Simulation summary

1. ZrNbNi6 (P-6m2): DFT-r2SCAN small-sphere absorption in water over the 400–700 nm range 9.1 μm²/μm³, small-sphere absorption in water over the 700–1350 nm range 2.3 μm²/μm³
2. Sr2Ir5Ge4 (Fmmm): DFT-r2SCAN small-sphere absorption in water over the 400–700 nm range 21 μm²/μm³, small-sphere absorption in water over the 700–1350 nm range 4.6 μm²/μm³